DFT results

the La-Ag-Zn compound LaAgZn₁₁ (#12) was studied in r²SCAN, where its field gradient Vzz (La) equals 5.17 ×10²¹ V/m², its field gradient's asymmetry (La) equals 0.50, its quadrupole coupling size (La) equals 25.7 MHz, its highest NQR line (La) equals 5.37 MHz, its field gradient Vzz (Ag) equals 1.37 ×10²¹ V/m² and its field gradient's asymmetry (Ag) equals 0.74. the Co-Pt compound Co₂Pt (#8) was studied in r²SCAN, where its states at Fermi level with spin-orbit coupling equals 0.80 per eV per atom and its cohesive energy with spin-orbit coupling equals 4.85 eV/atom. Within r²SCAN, SiO₂ (#58) is found to have an electrons per atom (filled shells, Si 3p) of 0.9, a band centre from the valence band top (filled shells, Si 3p) of -4.61 eV, an electrons per atom (filled shells, O 2p) of 5.2 and a band centre from the valence band top (filled shells, O 2p) of -2.73 eV. SrNi3Si2 (P63/mmc) was studied in r²SCAN, where its colour CIELAB (L*) equals 76, its colour CIELAB (a*) equals 3, its colour CIELAB (b*) equals 13 and its colour CIELAB (C*) equals 14. Within r²SCAN+rVV10, Rb₂KInCl₄ (rubidium potassium indium chloride) (#10) is found to have an electron mass (along b) of 0.50 m_e, an electron mass (at 18° from the normal to the ab plane) of 0.68 m_e and an electron mass (at 18° from a) of 1.4 m_e. Within r²SCAN, the Sc-Ag-In compound ScAgIn (#187) is found to have a site moments (Sc) of 0.26 μB. Within r²SCAN+U, SrNi₂V₂O₈·2H₂O (#12) is found to have a volume of 10 Å³/atom. C₄H₁₂Co₂N₂O₈P₂ (#2) was studied in HSE06, where its calculated band gap equals 5.1 eV. Co₂CrIn Heusler alloy was studied in r²SCAN, where its electrons per atom (filled shells, Co 3d) equals 7.9, its band centre from the Fermi level (filled shells, Co 3d) equals -1.83 eV, its electrons per atom (filled shells, Cr 3d) equals 5.1, its band centre from the Fermi level (filled shells, Cr 3d) equals -1.66 eV, its electrons per atom (filled shells, In 5s) equals 1.2 and its band centre from the Fermi level (filled shells, In 5s) equals -6.66 eV. Ni₁₂RhGe₃ (nickel rhodium germanide) (#123) was studied in r²SCAN, where its net magnetic moment equals 0.3 μB/atom. Within r²SCAN+U, Cr₂V₂OF₆ (#227) is found to have a gap slope with pressure of 29.1 meV/GPa, a calculated gap slope with log volume of -3.26 eV, a calculated least direct gap slope with log volume of -3.20 eV, a log moment slope with log volume of 0.09 and a hydrostatic bulk modulus of 112 GPa. Within r²SCAN, Pd₄PtSb₂ (palladium platinum antimonide) (#123) is found to have a formation energy of -0.4 eV/atom. GdBi₄O₈ (gadolinium bismuth oxide) (#8) was studied in r²SCAN, where its plasma frequency equals 0.39 eV, its rms Fermi velocity equals 1.62 ×10⁵ m/s, its resistivity times mean free path equals 591 ×10⁻¹⁶ Ω m², its lowest plasma frequency equals 0.11 eV, its highest plasma frequency equals 0.64 eV and its resistivity times mean free path along best axis equals 224 ×10⁻¹⁶ Ω m². Within r²SCAN+rVV10, Ba₃Sn₂P₄ (barium tin phosphide) (#14) is found to have a bulk over shear modulus of 1.64, a longitudinal sound speed of 4.10 km/s, a transverse sound speed of 2.38 km/s, a mean sound speed of 2.64 km/s, a Debye temperature of 251 K and a minimum lattice thermal conductivity of 0.50 W/(m K). Within r²SCAN, the Ba-Sr-Zn compound Ba₂Sr₃Zn₂ (#65) is found to have a permittivity at 633 nm (ε1) of -6.7 and a permittivity at 633 nm (ε2) of 7.7. NpF₅ (neptunium fluoride) (#87) was studied in r²SCAN+rVV10, where its largest spin moment within a sphere equals 1.74 μB.